Calculated properties

Crystal, System, Method, Remark, Mean energy of the second-lowest minority-spin Ta d level in the conduction band relative to the VBM [eV], Lowest energy of the second-lowest minority-spin Ta-d-like band in the conduction band above the valence band maximum [eV], "E_top of the second-lowest minority-spin Ta-d resonance in the conduction band, relative to the valence-band maximum [eV]", "Occupation of the second-lowest resonant Ta d level in the conduction band, spin-minority channel [%]", Fraction on Ta of the second-lowest minority-spin Ta d level in the conduction band [%]
"Ta-substituted α-Ga2O3 (R-3c) ([Ta] = 1.3×10²¹ cm⁻³, 3.12% of Ga sites)", "periodic array of neutral dopants, at the undoped r2SCAN lattice, site symmetry 1, no spin-orbit coupling", LAK on r2SCAN geometries, "not checked against measurements; another form is close in energy, and other methods may prefer it", 6.37, 6.30, 6.43, 0.0, 67